monoclinic Mg₇In₂Al₂ in C2/m
functional: r2SCAN meta-GGA
states at the Fermi level: 0.37 per eV per atom